{"compound": "AlCl adsorbed on the Rh(111) surface", "method": "r2SCAN+rVV10//rev-vdW-DF2", "remark": "the same calculation in rev-vdW-DF2 missed its lab check on binding energies; the slab's lower magnetic state isn't used", "Gibbs adsorption energy within the harmonic approximation at 200 °C and 10 Pa [eV]": -2.69, "Gibbs adsorption energy within the harmonic approximation at 300 °C and 10 Pa [eV]": -2.46, "Gibbs adsorption energy within the harmonic approximation at 400 °C and 10 Pa [eV]": -2.23}
{"compound": "CH₃CH₂CH₃ adsorbed on the Si-terminated (112) surface of tetragonal MoSi₂", "method": "rev-vdW-DF2", "remark": "this method missed its lab check on binding energies", "Gibbs adsorption energy within the harmonic approximation at 200 °C and 10 Pa [eV]": 0.75, "Gibbs adsorption energy within the harmonic approximation at 300 °C and 10 Pa [eV]": 0.96, "Gibbs adsorption energy within the harmonic approximation at 400 °C and 10 Pa [eV]": 1.17}
{"compound": "Al(C₂H₅)₂Cl adsorbed on the (100) facet of RuAl with Al as the terminating layer", "method": "r2SCAN+rVV10//rev-vdW-DF2", "remark": "the same calculation in rev-vdW-DF2 missed its lab check on binding energies", "Gibbs adsorption energy within the harmonic approximation at 200 °C and 10 Pa [eV]": -0.65, "Gibbs adsorption energy within the harmonic approximation at 300 °C and 10 Pa [eV]": -0.35, "Gibbs adsorption energy within the harmonic approximation at 400 °C and 10 Pa [eV]": -0.05}
{"compound": "WO₃ adsorbed on the W(110) surface", "method": "rev-vdW-DF2", "remark": "this method missed its lab check on binding energies", "Gibbs adsorption energy within the harmonic approximation at 200 °C and 10 Pa [eV]": -4.67, "Gibbs adsorption energy within the harmonic approximation at 300 °C and 10 Pa [eV]": -4.40, "Gibbs adsorption energy within the harmonic approximation at 400 °C and 10 Pa [eV]": -4.13}
{"compound": "SiH₃F adsorbed on the Mo(111) surface", "method": "optB88-vdW//rev-vdW-DF2", "remark": "the same calculation in rev-vdW-DF2 missed its lab check on binding energies; some starts fell apart, so it may be short-lived", "Gibbs adsorption energy within the harmonic approximation at 200 °C and 10 Pa [eV]": -0.28, "Gibbs adsorption energy within the harmonic approximation at 300 °C and 10 Pa [eV]": -0.03, "Gibbs adsorption energy within the harmonic approximation at 400 °C and 10 Pa [eV]": 0.21}
{"compound": "cyclic adsorbate cyclo[CH(CH₃)CH₂CH₂CH₂CH₂] on a Ru(0001) slab", "method": "r2SCAN+rVV10//rev-vdW-DF2", "remark": "the same calculation in rev-vdW-DF2 missed its lab check on binding energies", "Gibbs adsorption energy within the harmonic approximation at 200 °C and 10 Pa [eV]": 0.24, "Gibbs adsorption energy within the harmonic approximation at 300 °C and 10 Pa [eV]": 0.49, "Gibbs adsorption energy within the harmonic approximation at 400 °C and 10 Pa [eV]": 0.75}
{"compound": "CH₃CCH adsorbed on the Ir(111) surface", "method": "RPBE//rev-vdW-DF2", "remark": "the same calculation in rev-vdW-DF2 missed its lab check on binding energies", "Gibbs adsorption energy within the harmonic approximation at 200 °C and 10 Pa [eV]": -0.75, "Gibbs adsorption energy within the harmonic approximation at 300 °C and 10 Pa [eV]": -0.48, "Gibbs adsorption energy within the harmonic approximation at 400 °C and 10 Pa [eV]": -0.21}
{"compound": "SiCl3N(C(CH3)(NCH3))(CH3) adsorbed on Si-terminated MnP-type RhSi(011) (axes b < a < c)", "method": "rev-vdW-DF2", "remark": "this method missed its lab check on binding energies; a lower, chelated state may have been missed", "Gibbs adsorption energy within the harmonic approximation at 200 °C and 10 Pa [eV]": 0.27, "Gibbs adsorption energy within the harmonic approximation at 300 °C and 10 Pa [eV]": 0.58, "Gibbs adsorption energy within the harmonic approximation at 400 °C and 10 Pa [eV]": 0.89}
{"compound": "AlF₂I on the Al/Co-terminated (110) surface of CoAl", "method": "RPBE//rev-vdW-DF2", "remark": "the same calculation in rev-vdW-DF2 missed its lab check on binding energies; a pose with a barely broken bond is lower; some starts fell apart, so it may be short-lived", "Gibbs adsorption energy within the harmonic approximation at 200 °C and 10 Pa [eV]": 0.25, "Gibbs adsorption energy within the harmonic approximation at 300 °C and 10 Pa [eV]": 0.53, "Gibbs adsorption energy within the harmonic approximation at 400 °C and 10 Pa [eV]": 0.80}
{"compound": "atomic I adsorbed on Al/Ni-terminated NiAl(110)", "method": "optB88-vdW//rev-vdW-DF2", "remark": "the same calculation in rev-vdW-DF2 missed its lab check on binding energies", "Gibbs adsorption energy within the harmonic approximation at 200 °C and 10 Pa [eV]": -1.69, "Gibbs adsorption energy within the harmonic approximation at 300 °C and 10 Pa [eV]": -1.49, "Gibbs adsorption energy within the harmonic approximation at 400 °C and 10 Pa [eV]": -1.29}
{"compound": "CoCl₂ adsorbed on the (111) facet of CoSi₂ with Si as the terminating layer", "method": "rev-vdW-DF2", "remark": "this method missed its lab check on binding energies", "Gibbs adsorption energy within the harmonic approximation at 200 °C and 10 Pa [eV]": -2.20, "Gibbs adsorption energy within the harmonic approximation at 300 °C and 10 Pa [eV]": -1.93, "Gibbs adsorption energy within the harmonic approximation at 400 °C and 10 Pa [eV]": -1.66}
{"compound": "cyclo[C(CH3)(SiH3)CHCHCHCH] adsorbed on Sc/Si-terminated ScSi(010) (axes c < a < b)", "method": "rev-vdW-DF2", "remark": "this method missed its lab check on binding energies; the program warned about an electronic state", "Gibbs adsorption energy within the harmonic approximation at 200 °C and 10 Pa [eV]": -0.75, "Gibbs adsorption energy within the harmonic approximation at 300 °C and 10 Pa [eV]": -0.45, "Gibbs adsorption energy within the harmonic approximation at 400 °C and 10 Pa [eV]": -0.16}
{"compound": "CH3OH adsorbed on Si-terminated C54-TiSi2(111)", "method": "optB88-vdW//rev-vdW-DF2", "remark": "the same calculation in rev-vdW-DF2 missed its lab check on binding energies", "Gibbs adsorption energy within the harmonic approximation at 200 °C and 10 Pa [eV]": 0.70, "Gibbs adsorption energy within the harmonic approximation at 300 °C and 10 Pa [eV]": 0.94, "Gibbs adsorption energy within the harmonic approximation at 400 °C and 10 Pa [eV]": 1.18}
{"compound": "Ni(acac)2 adsorbed on Si-terminated NiSi2(111)", "system": "acac: acetylacetonate", "method": "optB88-vdW//rev-vdW-DF2", "remark": "the same calculation in rev-vdW-DF2 missed its lab check on binding energies", "Gibbs adsorption energy within the harmonic approximation at 200 °C and 10 Pa [eV]": -0.55, "Gibbs adsorption energy within the harmonic approximation at 300 °C and 10 Pa [eV]": -0.26, "Gibbs adsorption energy within the harmonic approximation at 400 °C and 10 Pa [eV]": 0.03}
{"compound": "CH₃C(O)CHCCH₂ on the Al/Sc-terminated (111) surface of Al₃Sc", "method": "rev-vdW-DF2", "remark": "this method missed its lab check on binding energies", "Gibbs adsorption energy within the harmonic approximation at 200 °C and 10 Pa [eV]": -1.76, "Gibbs adsorption energy within the harmonic approximation at 300 °C and 10 Pa [eV]": -1.45, "Gibbs adsorption energy within the harmonic approximation at 400 °C and 10 Pa [eV]": -1.14}
{"compound": "Al(CH₃)₂Br adsorbed on Al-terminated γ-TiAl(110)", "method": "r2SCAN+rVV10//rev-vdW-DF2", "remark": "the same calculation in rev-vdW-DF2 missed its lab check on binding energies; the slab's lower magnetic state isn't used", "Gibbs adsorption energy within the harmonic approximation at 200 °C and 10 Pa [eV]": -0.13, "Gibbs adsorption energy within the harmonic approximation at 300 °C and 10 Pa [eV]": 0.14, "Gibbs adsorption energy within the harmonic approximation at 400 °C and 10 Pa [eV]": 0.42}